Computed values

r²SCAN gives the gallium nitride–a-Ba0.8Be0.2O interface (remark: a learned potential made the glass) a density of the dielectric of 4.973 g cm⁻³ and an electronic dielectric constant of the gate insulator of 3.482.
r²SCAN gives amorphous Sr0.7Hf0.3O1.3 on Si (remark: a learned potential made the glass; this method failed its lab check) a density of the dielectric of 5.565 g cm⁻³ and an electronic dielectric constant of the gate insulator of 3.302.